{"compound": "trigonal SrCa2Bi2", "space_group": "P-3m1, no. 164", "system": "interstitial hydrogen (H_{i})", "method": "r2SCAN, against HSE06's band edges", "EC − ED [eV]": 0.90, "interstitial hydrogen acceptor energy EA − EV [eV]": 0.50, "deepest defect energy level (above the VBM or below the CBM, whichever is closer) [eV]": 0.50}